DFT results

NbSi2 (space group Cmcm) by r²SCAN+SOC (remark: doubtful: it includes the strain energy of another functional's geometry) -> formation energy -0.40 eV atom⁻¹ [lab value: NbSi2 (P6222): formation enthalpy -32.1 kcal/mol, or -0.464 eV/atom (298 K)]
cubic Zr2CN (space group Fd-3m, no. 227) by DFT-LDA (remark: doubtful: it includes the strain energy of another functional's geometry) -> formation energy -1.60 eV atom⁻¹
Cs2MnCuI6 (space group P-3m1) by PET-OMat-S (machine-learned potential) -> formation energy -0.91 eV atom⁻¹
Nb2AlC MAX phase (space group P63/mmc, no. 194) by DFT-LDA (remark: doubtful: it includes the strain energy of another functional's geometry) -> formation energy -0.59 eV atom⁻¹